Computed values

We ran LDA on ZnSiN2 [R3m, #160] (+1.6% biaxial strain parallel to (0001)) (remark: without LO-TO splitting) and found that its highest optical phonon frequency at Γ is 995 1/cm.

We ran PBEsol on a nanosheet of Bi2Te2Se (in-plane strain: +2.4%, biaxial) (remark: without LO-TO splitting) and found that its highest optical phonon frequency at Γ is 151 1/cm.

When BiCaS2F [P4/nmm, #129] is calculated with PBE+D3(BJ) (remark: without LO-TO splitting), the highest optical phonon frequency at Γ is 386 1/cm.

When KLi2AsO4 [I-42m] is calculated with PBEsol (remark: without LO-TO splitting), the highest optical phonon frequency at Γ is 771 1/cm.